Task: estimate the DFT-r2SCAN result for AlTaGe (#107) (on the lattice of WAlGe).
Answer: mean nearest-neighbour distance 2.687 Å and average distance from the Ta site to its 14 nearest neighbors 2.883 Å

Task: estimate the DFT-r2SCAN result for LaKO₂ (#194) (on the lattice of KYO2).
Answer: mean nearest-neighbour distance 2.456 Å and average distance from the La site to its 6 nearest neighbors 2.376 Å